When the reaction O-H* + SiMe3(NHSiMe3) → O-SiMe3* + SiMe3(NH2) (first ligand exchange) on non-crystalline SiO<sub>2</sub> with 4.1 surface OH per nm² (1.45 nm² cell) is calculated with HSE06-D3(BJ)//r2SCAN+rVV10 (remark: r2SCAN+rVV10 missed its lab check on barriers; one patch of a glass that a learned potential made), the activation barrier (from an intermediate) is 0.65 eV, the transition-state energy (relative to the separated reactants) is -0.68 eV, the reverse barrier (from the adsorbed products) is 0.87 eV and the overall barrier (largest rise from any state to a later one, desorption included) is 0.74 eV.

When the reaction O-Zr(NMe2)3* + H2O → O-Zr(NMe2)2(OH)* + HNMe2 (co-reactant's ligand exchange; following O-H* + Zr(NMe2)4 → O-Zr(NMe2)3* + HNMe2; the grafted Zr is bonded to two O of the surface) on hydroxylated monoclinic ZrO<sub>2</sub>(-111) with 4.5 bridging OH/nm² (1.33 nm² cell) is calculated with RPBE//r2SCAN+rVV10 (remark: r2SCAN+rVV10 missed its lab check on barriers; a higher saddle may lie on the way; the barrier may be largely the molecule's release from another site), the activation barrier (from the adsorbed state) is 1.07 eV, the transition-state energy (relative to the separated reactants) is 0.53 eV and the reverse barrier (from the adsorbed products) is 0.80 eV.